monoclinic K2ZrGe2O7 [C2/c, #15], Nb replacing Zr, in the growth that favours it most | r²SCAN with HSE06 band edges | formation energy in the +1 charge state with the Fermi level at the valence band maximum -3.13 eV | formation energy in the 0 charge state with the Fermi level at the valence band maximum 1.20 eV | formation energy in the -1 charge state with the Fermi level at the valence band maximum 6.23 eV | formation energy in the -2 charge state with the Fermi level at the valence band maximum 11.74 eV | formation energy in the -3 charge state with the Fermi level at the valence band maximum 16.31 eV
cubic PoO2 [Fm-3m, #225], Zr replacing Po, in the growth that favours it most | r²SCAN with HSE06 band edges (remark: further charges may be stable) | formation energy in the +3 charge state with the Fermi level at the valence band maximum -1.71 eV | formation energy in the +2 charge state with the Fermi level at the valence band maximum -1.10 eV | formation energy in the +1 charge state with the Fermi level at the valence band maximum -0.19 eV
BiScO3 [C2/c], Zr on Sc's site, site 4e at 0 0.25 0.25, in the growth that favours it most | r²SCAN with HSE06 band edges | formation energy in the 0 charge state with the Fermi level at the valence band maximum 1.22 eV
cubic ordered In0.25Al0.75As [P-43m, #215], In monovacancy, in the growth that favours it most | r²SCAN with HSE06 band edges | formation energy in the -1 charge state with the Fermi level at the valence band maximum 3.87 eV | formation energy in the -2 charge state with the Fermi level at the valence band maximum 4.89 eV | formation energy in the -3 charge state with the Fermi level at the valence band maximum 6.25 eV
hexagonal LiBaAs [P-6m2, #187], Ba self-interstitial, in the growth that favours it most | r²SCAN+rVV10 with HSE06 band edges (remark: further charges may be stable) | formation energy in the +1 charge state with the Fermi level at the valence band maximum 1.85 eV | formation energy in the 0 charge state with the Fermi level at the valence band maximum 2.87 eV
tetragonal Ca2Ge7O16 [P-4b2, #117], Ge self-interstitial, in the growth that favours it most | r²SCAN with HSE06 band edges (remark: further charges may be stable) | formation energy in the +1 charge state with the Fermi level at the valence band maximum -0.56 eV
Mg2V2O7 [P-1], Si on V's site, site 2i at 0.36 0.29 0.86, in the growth that favours it most | r²SCAN with HSE06 band edges | formation energy in the +2 charge state with the Fermi level at the valence band maximum 0.90 eV | formation energy in the 0 charge state with the Fermi level at the valence band maximum 1.56 eV | formation energy in the -1 charge state with the Fermi level at the valence band maximum 3.34 eV
Sr3Al3Ge2SbO14 [P321], W on Sb's site, in the growth that favours it most | r²SCAN with HSE06 band edges | formation energy in the +1 charge state with the Fermi level at the valence band maximum -2.87 eV | formation energy in the 0 charge state with the Fermi level at the valence band maximum 1.34 eV | formation energy in the -1 charge state with the Fermi level at the valence band maximum 6.53 eV
trigonal SrBi2O6 [P-31m, #162], Cl replacing O, in equilibrium with the phases into which the crystal would decompose | r²SCAN with HSE06 band edges (remark: further charges may be stable) | formation energy in the +1 charge state with the Fermi level at the valence band maximum -0.40 eV
rhombohedral Ba3ZnPtO6 [R-3c, #167], Pt on the Zn site, in the growth that favours it most | r²SCAN with HSE06 band edges | formation energy in the 0 charge state with the Fermi level at the valence band maximum 0.18 eV
orthorhombic ordered Mg0.25Cd0.75O [Pmmm, #47], Mg self-interstitial, in the growth that favours it most | r²SCAN with HSE06 band edges (remark: further charges may be stable) | formation energy in the +2 charge state with the Fermi level at the valence band maximum 0.80 eV | formation energy in the +1 charge state with the Fermi level at the valence band maximum 2.07 eV
monoclinic Ca2MgWO6 [P21/c, #14], W monovacancy, in the growth that favours it most | r²SCAN with HSE06 band edges | formation energy in the -2 charge state with the Fermi level at the valence band maximum 13.02 eV